Calculated properties

## the reaction CH* → C* + H* on Co/Si-terminated CoSi(100) precovered with 15.4 Si per nm², 1.17 nm² cell
r2SCAN+rVV10//rev-vdW-DF2 results
remark: the same calculation in rev-vdW-DF2 missed its lab check on clean surfaces' barriers; the slab's lower magnetic state isn't used
ETS − EIS, with the adsorbed reactant as initial state: 2.21 eV
transition-state destabilisation relative to the clean surface, both energies referenced to the gas (positive = less stable): -0.70 eV

## the gas-phase protolysis Sb(N(CH3)2)3 + HI → Sb(N(CH3)2)2I + HN(CH3)2
collision theory for hard spheres 5 Å across results
remark: not checked against measurements; no saddle was found, and the real rate may be far lower
decadic logarithm of an upper limit on the reaction rate constant in cm³ per molecule per second at 100 °C in the high-pressure limit: -9.6
decadic logarithm of an upper limit on the reaction rate constant in cm³ per molecule per second at 200 °C in the high-pressure limit: -9.6
decadic logarithm of an upper limit on the reaction rate constant in cm³ per molecule per second at 300 °C in the high-pressure limit: -9.5
decadic logarithm of an upper limit on the reaction rate constant in cm³ per molecule per second at 400 °C in the high-pressure limit: -9.5